{"compound": "Ca2MnSi2O7", "space_group": "P-421m", "system": "ion: Cu, by: interstitial, directions: 1", "method": "r2SCAN (on a learned potential's structures, which DFT didn't relax again where its forces were small, with any size correction from that potential's own relaxations)", "remark": "here with no correction for the supercell's size", "E_m (Cu_i, lowest-barrier path) [eV]": 0.873}
{"compound": "scheelite-type LuVO₄", "space_group": "I4₁/a", "system": "ion: Cu, by: interstitial, directions: 1", "method": "r2SCAN (on a learned potential's structures, which DFT didn't relax again where its forces were small, with any size correction from that potential's own relaxations)", "E_m (Cu_i, lowest-barrier path) [eV]": 1.352}
{"compound": "ZrSnO4", "space_group": "P2/c", "system": "ion: Cu, by: interstitial, directions: 1", "method": "r2SCAN (on a learned potential's structures, which DFT didn't relax again where its forces were small, with any size correction from that potential's own relaxations)", "E_m (Cu_i, lowest-barrier path) [eV]": 0.326}
{"compound": "La2O2(CO3)", "space_group": "Ama2", "method": "r2SCAN (on a learned potential's structures, which DFT didn't relax again where its forces were small, with any size correction from that potential's own relaxations)", "remark": "here with no correction for the supercell's size", "E_m (Cu_i, lowest-barrier path) [eV]": 1.646}